Computed values

[LDA] Cs2 Li1 Sb1 (space group F-43m, cubic): hole mass (harmonic mean over directions) = 0.694 m_e
[PET-OMat-S+D3(BJ) (machine-learned potential)] Mg1 N4 Sc2 Sn1 (space group I-42m, tetragonal): volume = 14.2 Å³ per atom
[optB86b-vdW] Ga1 N2 Sc1 (space group R-3m, rhombohedral): volume = 10.4 Å³ per atom
[BEEF-vdW] Ba1 Br5 Sb1 Sr3 (space group Imm2, orthorhombic): calculated smallest direct gap = 1.534 eV